Calculated properties

Ca2BiO4 (Fd-3m, #227), neutral bismuth-site vacancy (V(Bi)), periodic cell with 56 atoms by r²SCAN → mean outward shift of the defect site's first shell of neighbours 0.593 Å, largest shift of a host atom 0.593 Å
ordered In0.75Al0.25As0.25Sb0.75 (P3m1, #156), neutral indium antisite on the antimony site (In(Sb)) (site 3 of 3), periodic cell with 32 atoms by r²SCAN → mean outward shift of the defect site's first shell of neighbours 0.001 Å, largest shift of a host atom 0.106 Å
La9ScSn2 (P4/mmm, #123), neutral lanthanum-site vacancy (V(La)) (site 4 of 4), periodic cell with 24 atoms by r²SCAN → mean outward shift of the defect site's first shell of neighbours -0.034 Å, largest shift of a host atom 0.872 Å
Sc4As3Se (Cmmm, #65), neutral selenium-site vacancy (V(Se)), periodic cell with 32 atoms by r²SCAN → mean outward shift of the defect site's first shell of neighbours 0.014 Å, largest shift of a host atom 0.017 Å
Ir2CuZn5 (I4/mmm, #139), neutral zinc-site vacancy (V(Zn)) (next to 4 Ir and 8 Zn), periodic cell with 32 atoms by r²SCAN → mean outward shift of the defect site's first shell of neighbours -0.041 Å, largest shift of a host atom 0.104 Å
GdFe5 (P6/mmm, #191), neutral iron-site vacancy (V(Fe)) (6-fold site), periodic cell with 36 atoms by GGA-PBEsol → mean outward shift of the defect site's first shell of neighbours -0.051 Å, largest shift of a host atom 0.176 Å
ordered Sn0.5Ge0.25Si0.25O2 (P2/m, #10), neutral silicon-site vacancy (V(Si)), periodic cell with 48 atoms by GGA-PBEsol → mean outward shift of the defect site's first shell of neighbours 0.259 Å, largest shift of a host atom 0.445 Å
ordered Sn0.5Ge0.5Se (Cm, #8), neutral tin-site vacancy (V(Sn)) (site 2 of 4), periodic cell with 48 atoms by r²SCAN (remark: doubtful: the cells may differ in a second way, such as a distortion that only some of them made, so their differences needn't come from the stated change) → mean outward shift of the defect site's first shell of neighbours 0.138 Å, largest shift of a host atom 0.582 Å